Simulation summary

Mn₃ZnC₂ in P6₃/mmc (spins ferromagnetic) was studied in PBEsol, where its ΔHf equals -0.06 eV/atom. Within vdW-DF3-opt1, wurtzite InN is found to have a ΔHf of -0.09 eV/atom. Experiment gives it a formation enthalpy of -4.6 kcal/mol (wurtzite, 298 K). Within rev-vdW-DF2, Hf₂TiSe₄Te₂ in C2/m is found to have a ΔHf of -1.10 eV/atom. Within r2SCAN, Au₂HfSe₃ in C2/m is found to have a ΔHf of -0.68 eV/atom. CaAuP in P63/mmc was studied in SCAN, where its ΔHf equals -1.09 eV/atom. Within RPA@r²SCAN, Cr₃Os in Pm-3n is found to have a ΔHf of 0.05 eV/atom. Within HSE06, Ta₂Pd₄Au₃ in C2/m (remark: doubtful: it includes the strain energy of another functional's geometry) is found to have a ΔHf of -0.40 eV/atom. Pt₂Ni₂AgRu₃ in I4mm was studied in HSE06, where its ΔHf equals 0.34 eV/atom. Al₅N₂P₂As in I-4m2 was studied in r2SCAN, where its ΔHf equals -0.78 eV/atom. Within PBEsol, ReNi₇ in Fm-3m is found to have a ΔHf of 0.06 eV/atom. Within PBEsol, Cr₃Al₂C₂ in Cmmm (remark: not the ground state) is found to have a ΔHf of 0.22 eV/atom. Within PBEsol, Mn₂Se₃ in R-3 is found to have a ΔHf of -0.42 eV/atom. Ta₃Nb₂CrC₆ in P3m1 was studied in PBEsol, where its ΔHf equals -0.52 eV/atom. FeCoIn in I4mm was studied in PBEsol, where its ΔHf equals 0.12 eV/atom. Within r2SCAN, LaCuV2O7Cl in P4/mmm is found to have a ΔHf of -2.45 eV/atom. Bi₂Se₃S in Cm was studied in LDA (remark: doubtful: it includes the strain energy of another functional's geometry), where its ΔHf equals -0.29 eV/atom. Fe₇SnAl₄ in P-3m1 was studied in HSE06 (remark: doubtful), where its ΔHf equals -0.06 eV/atom. Within r2SCAN, Ti3Ir2NiZn2Si in Amm2 is found to have a ΔHf of -0.70 eV/atom. Within LDA, Ta₃Cr₃Ge₂ in R32 (remark: doubtful: it includes the strain energy of another functional's geometry) is found to have a ΔHf of -0.14 eV/atom. Within PBEsol, Zr6GeBi2 in P-62c is found to have a ΔHf of -0.45 eV/atom. La₅TlSe₄ in I4/m was studied in r2SCAN, where its ΔHf equals -1.93 eV/atom. Mg₅CdS₂Se₄ in P1 was studied in PBEsol, where its ΔHf equals -1.16 eV/atom. Within r²SCAN+rVV10, FeCo3Pt in P21/m (remark: doubtful: it includes the strain energy of another functional's geometry) is found to have a ΔHf of -0.08 eV/atom. Within optB88-vdW, SnGeSe₂ in C2/m (remark: doubtful: it includes the strain energy of another functional's geometry) is found to have a ΔHf of -0.35 eV/atom.